| Crystal | System | Functional | Remark | Result |
|---|---|---|---|---|
| diamond cubic silicon | complex formed by interstitial nitrogen and a substitutional carbon impurity, charge +1, Cs symmetry, local vibrational mode: the 2nd highest of 5 | HSE06 at r2SCAN's lattice | - | harmonic wavenumber for a supercell of 64 lattice sites with single-k-point sampling 763 1/cm |
| fluorinated monoclinic HfO2(-111), with 18.3 F per nm² | band of the antisymmetric Hf-F stretch of F bonded to three Hf (mixed with the Hf-F stretch of F bonded to two Hf; 3 modes per cell), 1.3 nm² cell | r2SCAN+rVV10 | such values missed their lab check in r2SCAN+rVV10 | intensity-weighted average harmonic wavenumber 526 1/cm |
| amorphous SiO₂ surface with 4.1 OH groups per nm² | band of the bend of CH bonded to two C and Hf (the 4th highest in wavenumber of 5 such; 2 modes per cell) at the reacting site before the step O-H* + O-Hf(C5H5)(NMe2)2* → (O)2Hf(C5H5)(NMe2)* + HNMe2 (earlier: HfCp(NMe2)3 binds at O-H and loses NMe2 as HNMe2), 1.5 nm² cell | rev-vdW-DF2 | such values missed their lab check in r2SCAN+rVV10; one small patch, and a learned potential made the glass | intensity-weighted average harmonic wavenumber 889 1/cm |
| β-Si₃N₄(0001) (NH₂: 6.0 nm⁻², NH: 6.0 nm⁻²) | band of the symmetric N-H stretch of weakly hydrogen-bonded NH2 bonded to Si (5 modes per cell) at the reacting site before the step N-H* + Hf(NEtMe)4 → N-Hf(NEtMe)3* + HNEtMe, 1.5 nm² cell | r2SCAN+rVV10 | such values missed their lab check in r2SCAN+rVV10 | intensity-weighted average harmonic wavenumber 3498 1/cm; harmonic freq. (deuterated, H → D) 2529 1/cm |